Simulation summary

With vdW-DF3-opt2, we obtain for Sc<sub>6</sub>Ga<sub>2</sub>O in Fm-3m an average DOS within approximately ±0.4 eV of the Fermi level of 1.003 states/eV per atom.
With LDA, we obtain for Hf<sub>Sc</sub> in ScMnAsO in P4/nmm (sublattice concentration 1/8) an average DOS within approximately ±0.4 eV of the Fermi level of 0.413 states/eV per atom, a spin polarisation near the Fermi level of -10.44 % and a maximum spin magnetic moment on a single atom of 1.567 Bohr magnetons.
With r2SCAN, we obtain for Se<sub>Cl</sub> in Ag<sub>2</sub>ClF<sub>2</sub> in Fddd (sublattice concentration 1/6) an average DOS within approximately ±0.4 eV of the Fermi level of 0.506 states/eV per atom.
Calculations on Y5Sc3 in P4mm with HSE12s yield an average DOS within approximately ±0.4 eV of the Fermi level of 1.544 states/eV per atom.
With PBEsol, we obtain for Hf<sub>4</sub>TaNb<sub>3</sub>N<sub>8</sub> in Pm an average DOS within approximately ±0.4 eV of the Fermi level of 0.274 states/eV per atom.
With HSE06, we obtain for Nb<sub>2</sub>Se in C2/m an average DOS within approximately ±0.4 eV of the Fermi level of 0.460 states/eV per atom.
Calculations on neutral Va<sub>Zr</sub> in Zr<sub>2</sub>Ta<sub>2</sub>WC<sub>5</sub> in C2/m (30-atom host supercell) with r2SCAN yield an average DOS within approximately ±0.4 eV of the Fermi level of 0.252 states/eV per atom.
With PBEsol, we obtain for Co<sub>Cu</sub> in ScAgCuIn in F-43m (sublattice concentration 1/8) an average DOS within approximately ±0.4 eV of the Fermi level of 0.439 states/eV per atom, a spin polarisation near the Fermi level of -3.96 % and a maximum spin magnetic moment on a single atom of 0.957 Bohr magnetons.
With rev-vdW-DF2, we obtain for Sb substituting for Se (site 3 of 3) in TaPtSSe3 in P3m1 (1 in 12) an average DOS within approximately ±0.4 eV of the Fermi level of 0.474 states/eV per atom.
Calculations on Ni substituting for Nb in 2H-NbS2 in P63/mmc (1 in 8) with r2SCAN (remark: doubtful: the cells may differ in a second way, such as a distortion that only some of them made, so their differences needn't come from the stated change) yield an average DOS within approximately ±0.4 eV of the Fermi level of 0.510 states/eV per atom.
Calculations on Ta<sub>6</sub>W<sub>5</sub>Co in Immm with WC yield an average DOS within approximately ±0.4 eV of the Fermi level of 0.660 states/eV per atom.
Calculations on neutral Va<sub>Cu</sub> (next to 8 Cu and 2 W) in WCu<sub>4</sub> in Pm (30-atom host supercell) with r2SCAN+D3(BJ)-ATM yield an average DOS within approximately ±0.4 eV of the Fermi level of 0.539 states/eV per atom.
With r2SCAN, we obtain for neutral Va<sub>Sc</sub> (site 2 of 3) in Sc<sub>5</sub>AuAl<sub>4</sub> in P4/mmm (40-atom host supercell) an average DOS within approximately ±0.4 eV of the Fermi level of 0.581 states/eV per atom.
With PBEsol, we obtain for Sc<sub>4</sub>ZrPd<sub>5</sub> in P4/mmm an average DOS within approximately ±0.4 eV of the Fermi level of 0.782 states/eV per atom.
Calculations on neutral Si<sub>Fe</sub> (site 1 of 2) in LaFe<sub>2</sub>Si in R3m (32-atom host supercell) with PBEsol yield an average DOS within approximately ±0.4 eV of the Fermi level of 0.881 states/eV per atom, a spin polarisation near the Fermi level of 13.51 % and a maximum spin magnetic moment on a single atom of 1.297 Bohr magnetons.
Calculations on In substituting for Pd (site 1 of 3) in Ca2Pd4AgSb3 in P-4m2 (12.5% In) with WC yield an average DOS within approximately ±0.4 eV of the Fermi level of 0.427 states/eV per atom.
With r2SCAN+rVV10, we obtain for Mn<sub>2</sub>CoSi in Pmmm (remark: doubtful) an average DOS within approximately ±0.4 eV of the Fermi level of 0.443 states/eV per atom, a spin polarisation near the Fermi level of 94.40 % and a maximum spin magnetic moment on a single atom of 3.186 Bohr magnetons.
With PBEsol, we obtain for neutral Va<sub>Au</sub> in BaAuSn in Imm2 (24-atom host supercell) an average DOS within approximately ±0.4 eV of the Fermi level of 0.367 states/eV per atom.
Calculations on neutral Va<sub>C</sub> in Sc<sub>4</sub>CNO<sub>2</sub> in I4/mmm (40-atom host supercell) with PBEsol yield an average DOS within approximately ±0.4 eV of the Fermi level of 0.219 states/eV per atom.
With LDA, we obtain for V<sub>2</sub>Pt<sub>9</sub>Au in P4/mmm an average DOS within approximately ±0.4 eV of the Fermi level of 1.085 states/eV per atom, a spin polarisation near the Fermi level of 18.60 % and a maximum spin magnetic moment on a single atom of 0.465 Bohr magnetons.
With HSE06, we obtain for neutral Cu<sub>Al</sub> (site 1 of 3) in La<sub>2</sub>Ir<sub>3</sub>CuAl<sub>4</sub> in C222 (30-atom host supercell) an average DOS within approximately ±0.4 eV of the Fermi level of 0.506 states/eV per atom.
Calculations on neutral O<sub>i</sub> in SrPd<sub>2</sub>ZnGa in I-4m2 (25-atom host supercell) with LDA yield an average DOS within approximately ±0.4 eV of the Fermi level of 0.396 states/eV per atom.
With PBEsol, we obtain for La<sub>Pu</sub> in PuFe<sub>3</sub>B<sub>2</sub> in P6/mmm (La doping level: 25%) (remark: doubtful) an average DOS within approximately ±0.4 eV of the Fermi level of 1.221 states/eV per atom, a spin polarisation near the Fermi level of 59.57 %, a total magnetization of the cell of 6.991 Bohr magnetons and a maximum spin magnetic moment on a single atom of 4.145 Bohr magnetons.
With TASK, we obtain for ZrPd<sub>9</sub>Au<sub>2</sub> in P4/mmm an average DOS within approximately ±0.4 eV of the Fermi level of 0.769 states/eV per atom.
With optPBE-vdW, we obtain for Ni<sub>6</sub>Cu<sub>3</sub>Sn<sub>2</sub>Sb in P-3m1 an average DOS within approximately ±0.4 eV of the Fermi level of 0.540 states/eV per atom.
Calculations on Sb<sub>Ta</sub> in ditantalum nitride (Ta<sub>2</sub>N) in P-31m (sublattice concentration 1/18) with rev-vdW-DF2 yield an average DOS within approximately ±0.4 eV of the Fermi level of 0.396 states/eV per atom.
Calculations on Te<sub>As</sub> (site 2 of 2) in B<sub>3</sub>N<sub>2</sub>As in P3m1 (sublattice concentration 1/8) with rev-vdW-DF2 (remark: doubtful) yield an average DOS within approximately ±0.4 eV of the Fermi level of 0.163 states/eV per atom.
Calculations on TiVNi<sub>2</sub>Si<sub>3</sub>Ge in C2/m with LDA yield an average DOS within approximately ±0.4 eV of the Fermi level of 0.637 states/eV per atom.
With LDA, we obtain for In substituting for Pd in Co3Pd2 in P63/mmc (25% In) an average DOS within approximately ±0.4 eV of the Fermi level of 1.129 states/eV per atom, a spin polarisation near the Fermi level of -63.03 %, a total magnetization of the cell of 11.1 Bohr magnetons and a maximum spin magnetic moment on a single atom of 1.909 Bohr magnetons.
Calculations on Zn<sub>Pt</sub> (site 3 of 4) in Pt<sub>9</sub>Pd<sub>2</sub>Au in P4/mmm (sublattice concentration 1/36) with r2SCAN yield an average DOS within approximately ±0.4 eV of the Fermi level of 1.299 states/eV per atom.
Calculations on Pt<sub>3</sub>In<sub>2</sub> in P6<sub>3</sub>/mmc with PBEsol (remark: doubtful) yield an average DOS within approximately ±0.4 eV of the Fermi level of 0.216 states/eV per atom.
With PBEsol, we obtain for Cd substituting for Ag in Ru6CoAg in P4/mmm (1 in 4) an average DOS within approximately ±0.4 eV of the Fermi level of 1.296 states/eV per atom.